First-principles data

Al2CuNiCo [P3m1, #156], Li-for-Cu substitution, 1-in-6 replacement by r2SCAN => lattice parameter a 3.938 angstrom, c lattice constant 4.852 angstrom, ⟨d⟩ from the doped site to its 11 NNs 2.639 angstrom, lattice volume change on a per-atom basis 0.661 %
ordered Hf0.75Zr0.25C [P4/mmm, #123], Ta-for-Hf substitution (site 1 of 2), 1-in-12 replacement by r2SCAN => lattice parameter a 3.285 angstrom, c lattice constant 9.290 angstrom, ⟨d⟩ from the doped site to its 6 NNs 2.275 angstrom, lattice volume change on a per-atom basis -0.835 %
tetragonal IrV, Mo-for-vanadium substitution, 1-in-16 replacement by r2SCAN => lattice parameter a 2.739 angstrom, c lattice constant 3.660 angstrom, ⟨d⟩ from the doped site to its 12 NNs 2.693 angstrom, lattice volume change on a per-atom basis 0.619 %
anti-ThCr2Si2-type BiLa2O2, Ce-for-La substitution, 10% Ce-doped by PBEsol => lattice parameter a 4.032 angstrom, c lattice constant 13.81 angstrom, ⟨d⟩ from the doped site to its 4 NNs 2.247 angstrom, lattice volume change on a per-atom basis -1.889 %